First-principles data

Cs4AuHCl2 (P2/m), under uniaxial strain of +0.5% in the [010] direction; PBEsol; average volume per atom 40.3 Å^3/atom
SrLaAu2P2 (P-3m1), under uniaxial strain of -3.6% in the [11-20] direction; WC; average volume per atom 22.1 Å^3/atom